DFT results

DFT-PBEsol run on CrGeF4 (C2/c), P = 3 GPa finished: volume = 13 Å³/atom
DFT-r2SCAN run on NaAg2AlH6 (Fm-3m) finished: volume = 10 Å³/atom